First-principles data

[PET-OMAD-S (machine-learned potential)] K2 Pt1 S2 [Cmc21, no. 36]: enthalpy of formation = -0.96 eV atom⁻¹
[r2SCAN+D4] Ga2 S1 Se2 [I41md, no. 109] (remark: doubtful: it includes the strain energy of another functional's geometry): enthalpy of formation = -0.71 eV atom⁻¹
[rev-vdW-DF2] Cd4 Mg2 S1 Se1 Te4 [C2, no. 5] (remark: doubtful: it includes the strain energy of another functional's geometry): enthalpy of formation = -0.53 eV atom⁻¹
[rSCAN] Cd2 Ge1 Si1 Sr2 [P4mm, no. 99] (remark: doubtful: it includes the strain energy of another functional's geometry): enthalpy of formation = -0.44 eV atom⁻¹
[DFT (PBEsol)] In3GaAlAs5 [Cm]: enthalpy of formation = -0.26 eV atom⁻¹
[BLYP] La1 Ni1 Ru1 Sn2 [I-4m2, no. 119] (remark: doubtful: it includes the strain energy of another functional's geometry): enthalpy of formation = -0.26 eV atom⁻¹
[AM05] Ba9Te2Se [C2/m] (remark: doubtful: it includes the strain energy of another functional's geometry): enthalpy of formation = -0.81 eV atom⁻¹
[DFT (PBEsol)] C2 Nb1 Ta2 W1 [P3m1, no. 156]: enthalpy of formation = -0.50 eV atom⁻¹
[DFT-LDA] Ag2 Al1 Ca2 [Immm, no. 71]: enthalpy of formation = -0.39 eV atom⁻¹
[RPA@r2SCAN] ZrTiO2 [P321]: enthalpy of formation = -2.75 eV atom⁻¹
[HSE06 hybrid DFT] WMo2C3 [Cm]: enthalpy of formation = -0.20 eV atom⁻¹
[MACE-MPA-0 (machine-learned potential)] MgNi3S4 [P-43m]: enthalpy of formation = -0.32 eV atom⁻¹
[r2SCAN meta-GGA] Ni6 Sn1 Ta1 [P4/mmm, no. 123]: enthalpy of formation = -0.24 eV atom⁻¹
[HSE06 hybrid DFT] ordered CdS0.25Se0.75 [Pmmm, no. 47]: enthalpy of formation = -0.62 eV atom⁻¹
[HSE06 hybrid DFT] Al2 N4 Si1 Zn1 [Pm, no. 6]: enthalpy of formation = -1.12 eV atom⁻¹
[HSE06 hybrid DFT] Al5 As3 N2 [I-4m2, no. 119]: enthalpy of formation = -0.67 eV atom⁻¹
[RPA@r2SCAN] Ag1 Mo1 Ru2 [P4/mmm, no. 123] (remark: doubtful: it includes the strain energy of another functional's geometry): enthalpy of formation = 0.36 eV atom⁻¹
[r2SCAN meta-GGA] BaAuSi [P-6m2]: enthalpy of formation = -0.66 eV atom⁻¹
[r2SCAN meta-GGA] As1 Er1 O1 Zn1 [R-3m, no. 166] (remark: doubtful: it includes the strain energy of another functional's geometry): enthalpy of formation = -2.16 eV atom⁻¹
[DFT (PBEsol)] Ag2 Au1 Mg3 [P4/mmm, no. 123]: enthalpy of formation = -0.37 eV atom⁻¹
[HSE06 hybrid DFT] Br4 Fr2 I1 Sb1 [I4mm, no. 107]: enthalpy of formation = -1.31 eV atom⁻¹
[AM05] Mg5 Se1 Zn1 [P4/mmm, no. 123]: enthalpy of formation = -0.14 eV atom⁻¹
[DFT (PBEsol)] Cd1 Li2 Te4 Th1 [P2/m, no. 10]: enthalpy of formation = -0.86 eV atom⁻¹
[DFT-LDA] Al2 Ga1 In1 N5 Sc1 [Cm, no. 8] (remark: doubtful: it includes the strain energy of another functional's geometry): enthalpy of formation = -1.25 eV atom⁻¹